First-principles data

Task: estimate the r2SCAN result for Fe1 Ni7 [Fm-3m, cubic].
Answer: magnetization M 1.00 μ_B/atom

Task: estimate the r2SCAN result for Fe2 Ge3 Mn3 [P6_3/mcm, hexagonal].
Answer: magnetization M 1.82 μ_B/atom

Task: estimate the r2SCAN result for Cu1 In4 Li1 [I422, tetragonal].
Answer: magnetization M 0.00 μ_B/atom

Q: What does HSEsol give for Br1 Hg27 S26 [F-43m, cubic]?
A: The magnetization M is 0.00 μ_B/atom.